Calculated properties

## amorphous Al2O3 with 7.2 OH/nm², reaction Mo(CO)6 → Mo(CO)5* + CO at a full inhibitor layer of acetylacetone (enol) (bound by Hacac + OH* → C5H7O2* + H2O; 3.6 per nm²), less one molecule per cell,, 1.11 nm² supercell
r2SCAN+rVV10 results
remark: one patch of a glass that a learned potential made; the slab has a lower form
r‡(Mo–O) for the reacting atoms: 2.83 Å
r‡(Mo–C) for the reacting atoms: 3.00 Å

## distorted, bare (100) slab of cubic TaN, surface Ta atom (bonded to 5 N, and to O of the adsorbate; 0.6 Å below the adsorbate-free surface's top heavy atom) beside intact adsorbed H2O2, adsorbate coverage of 0.65 per nm²
RPBE ΔSCF on r2SCAN+rVV10 geometries results
remark: its lab check passed, but had no case like this; the thin slab distorts; the surface is metastable, as it has a lower form; the slab is probably too thin, so it may be 0.4 eV off; at best metastable, as a reacted form is lower
binding energy offset of the tantalum 4f7/2 photoemission peak from the substrate's own peak: -0.17 eV

## dried amorphous SiO2, with strained, exposed Si and 1.4 free OH per nm², C atom (bonded to H, O and C) of intact adsorbed benzaldehyde, coverage 0.69 per nm²
r2SCAN ΔSCF on r2SCAN+rVV10 geometries results
remark: its lab check passed, but had no case like this; one small patch, and a learned potential made the glass; the surface is metastable, as it has a lower form; at best metastable, as a reacted form is lower; less sure, as electrons probably drifted into a level that the hole pulls down
C 1s XPS binding energy referred to the vacuum level of the surface before adsorption and calibrated to a single measured peak: 293.68 eV

## ZrCo6Ge6 [P6/mmm], relaxed using the r2SCAN functional
HSE06 + Boltzmann transport with a constant relaxation time results
remark: the same calculation in r2SCAN missed its lab check on Hall coefficients for a constant mean free path; so anisotropic that a polycrystal's value can lie far from the mean
low-field ordinary Hall constant at 295 K for a field applied along the a direction (positive if hole-like): 1.93 ×10⁻¹⁰ m³/C
295 K low-field ordinary Hall coefficient (B along c, electrons negative, holes positive): 5.33 ×10⁻¹⁰ m³/C
direction-averaged initial slope dρ_H/dB of the ordinary Hall resistivity at 295 K (negative if electron-like): 3.06 ×10⁻¹⁰ m³/C

## a-InGaZnO (In:Ga:Zn = 2:1:1), In atom (bonded to 5 O at 2.08 to 2.18 Å), quenched sample no. 5, free of defects
HSE06 on r2SCAN geometries results
remark: such values missed their lab check, which had only other elements; a learned potential made the glass
quadrupole coupling constant C_Q of ¹¹⁵In: 168 MHz

## the reaction NO* → N* + O* on Mo(111)
optB88-vdW//rev-vdW-DF2 results
remark: not checked against measurements
ΔEr (each adsorbed species calculated separately): -2.76 eV

## RuO3(OH)(ads) on Ru(0001)
rev-vdW-DF2 results
remark: some starts fell apart, so it may be short-lived
shortest Ru_ads–Ru_surf distance: 2.48 Å
d_min(O–Ru), adsorbate O to surface Ru: 2.00 Å
maximum Ru–O bond distance in the adsorbate: 2.08 Å
d(O–H) in the adsorbate: 0.98 Å

## gas-phase reaction YCl3(OH2) → YCl3 + H2O
a collision-limit estimate on r2SCAN-D4//PBE0-D3(BJ) results
remark: not checked against measurements
upper bound on log10(k∞/s⁻¹) at 200 °C: 3.7
upper bound on log10(k∞/s⁻¹) at 300 °C: 5.9
upper bound on log10(k∞/s⁻¹) at 400 °C: 7.4

## bare buckled-dimer Si(100)-p(2×2) vs a-Al2O3 (7.2 OH/nm²), initial uptake of SiH4 with no inhibitor, P_prec = 10 Pa
transition-state theory on rev-vdW-DF2//r2SCAN+rVV10 (no better than guessing on published processes) results
remark: this method missed its lab check on sticking probabilities; first steps on ideal surfaces, not a film's selectivity; one patch of a glass that a learned potential made; the limits are for a further step that takes 1 s or no time; the slab has a lower form; this approach missed its lab check on selectivity; uptake on Al2O3 is rough
lower-limit uptake-rate ratio of bare silicon to Al2O3 at 600 °C (log10 scale): 1.2
upper-bound log10 relative uptake rate on clean, unpassivated Si with respect to Al2O3 at 600 °C: 2.7

## unsupported 2-cation-layer ZrO2 (100) slab cleaved from the monoclinic P21/c phase, no adsorbates
r2SCAN+rVV10 results
remark: not checked against measurements
avg. cation Bader charge, cation layer no. 1 from surface, avg. of both faces: 2.57 e

## Si(001)-2×1 with all other surface sites capped by H, band of the scissor of SiH2 bonded to two Si (one mode per cell) at the reacting site before the step Cl* + H* → HCl(g) (with both atoms from the first of two neighbouring top atoms that aren't dimerised (SiH-Cl and SiH-H); each site atom also has an outer H), cell area 2.4 nm²
rev-vdW-DF2 results
wave number (harmonic): 874 1/cm

## P42/mnm SnO2 containing 5.7×10²⁰ Ti atoms/cm³ in place of 2.08% of the Sn atoms, periodic array of neutral dopants, at the undoped r2SCAN lattice, site symmetry mmm
r2SCAN results
remark: not checked against measurements
average Ti nearest-neighbor distance: 1.989 Å
shortest nearest-neighbour bond length at the titanium atom: 1.983 Å
longest Ti nearest-neighbor bond length: 2.001 Å
Ti displacement from the substitutional site: 0.00 Å
mean nearest-neighbour distance at the substitution site in the pristine host: 2.064 Å

## one Fe atom on free-standing monolayer 1H-MoS2 with Nb in place of one Mo, where it lands, in a periodic sheet of 81 atoms
HSE06+rVV10 on r2SCAN+rVV10 geometries results
E_HOMO vs. vacuum level on the side with the atom: -5.60 eV
E_LUMO − E_vac (atom side): -3.91 eV

## two-atom system of uncharged Si and Mn in free space, classical trajectories on the repulsive branch of the lowest potential curve found, at the stated c.m. energy
scalar-relativistic LDA results
remark: not checked against measurements
elastic momentum-transfer cross section Qm at 100 eV: 2.91 Å²
elastic momentum-transfer cross section Qm at 300 eV: 1.75 Å²
elastic momentum-transfer cross section Qm at 1000 eV: 0.827 Å²
elastic momentum-transfer cross section Qm at 3000 eV: 0.376 Å²

## benzaldehyde adsorbed on bare Cu2O(111), coverage 0.81 per nm², intact
r2SCAN+rVV10 results
net atoms-in-molecules (Bader) charge on the adsorbate: -0.22 e
shift in the local vacuum level above the surface upon adsorption: -0.69 eV

## a-InGaZnO (In:Ga:Zn = 4:1:1), O atom (bonded to 4 In; 2.94 Å from the defect) at an O vacancy holding two H (charge +2; as one H on metal and a hydroxyl; the missing O was bonded to 3 In and 1 Zn; nearest metals Zn at 1.9 Å, In at 2.1 Å, In at 2.2 Å, In at 2.4 Å and In at 3.6 Å)
r2SCAN results
remark: not checked against measurements; a learned potential made the glass; without the cell's charged background, about 0.2 eV higher per unit of positive charge; with the core hole its sign may differ
initial-state O 1s core-level binding energy shift relative to the O average in the defect-free film: 0.21 eV
initial-state oxygen 1s core-electron binding energy minus that of the same atom without the defect: 0.15 eV